Simulation summary

Co5Ge3 (Cmmm, orthorhombic), biaxially strained by +2.4% in the (010) plane by PBEsol -> magnetic moment 0.12 μB per atom
Mn2GeI6 (P-31m, trigonal) by rev-vdW-DF2 -> magnetic moment 1.11 μB per atom
Cu2MnSbS4 (Fmm2, orthorhombic), two-up, one-down spin sequence by BEEF-vdW -> magnetic moment 0.16 μB per atom
Cr2TaNbC4 (P2/m) by HISS -> magnetic moment 0.67 μB per atom
CoNiAgAl3 (P4mm, tetragonal) by TM -> magnetic moment 0.10 μB per atom
NiCo6Ag (P4/mmm, tetragonal), at 6 GPa by optPBE-vdW -> magnetic moment 1.31 μB per atom
Gd2PdAl4Si2 (I4/mmm, tetragonal) by PBEsol+SOC -> magnetic moment 1.54 μB per atom
LiMn3C (Pm-3m, cubic) by MS-PBEl -> magnetic moment 1.63 μB per atom
Cs2LiCrH6 (P-3m1, trigonal), moments aligned ferromagnetically by LDA -> magnetic moment 0.30 μB per atom
TiMnCo4 (F-43m, cubic), biaxially strained by +1.5% in the (001) plane by PBEsol -> magnetic moment 1.34 μB per atom
CoNi5O8 (F-43m, cubic), under biaxial strain of +2% in the (111) plane, other dimensions fixed by PBEsol (remark: doubtful) -> magnetic moment 0.01 μB per atom
Fe3PdNi12 (P4/mmm) by BEEF-vdW -> magnetic moment 1.01 μB per atom
Mn5Fe4Pd (P4/mmm, tetragonal) by optPBE-vdW -> magnetic moment 1.72 μB per atom
Pt3Ni (P4/mmm, tetragonal), [001] axis strained uniaxially by +1.6% by PBEsol+SOC -> magnetic moment 0.31 μB per atom
Mn3CoGa4 (P4/mmm) by r2SCAN -> magnetic moment 0.99 μB per atom
CeAu2Ga2 (I4/mmm, tetragonal) by OFR2 (remark: doubtful) -> magnetic moment 0.19 μB per atom
Ta2VSnSe8 (P3m1), -2% uniaxial strain along [11-20] by BEEF-vdW -> magnetic moment 0.09 μB per atom
CoFe (R-3m, rhombohedral) by PBEsol -> magnetic moment 1.96 μB per atom; vs observed: CoFe (Pm-3m): saturation moment per atom 2.42 μB (ordered alloy)
FeCo2Pt5 (Cmmm, orthorhombic) by HSE06 -> magnetic moment 1.22 μB per atom
FeAl5 (P-62m, hexagonal), ↑↓↑↓ spin stacking of (0001) planes by PBEsol -> magnetic moment 0.00 μB per atom
MnFePtNi5 (Amm2, orthorhombic), [100] axis strained uniaxially by +1% by PBEsol -> magnetic moment 1.20 μB per atom
FeCu3 (I4/mmm, tetragonal) by r2SCAN -> magnetic moment 0.79 μB per atom
RhNi3Cu4 (I4/mmm) by vdW-DF -> magnetic moment 0.16 μB per atom
TiAu3 (Pm-3m, cubic) by r2SCAN -> magnetic moment 0.50 μB per atom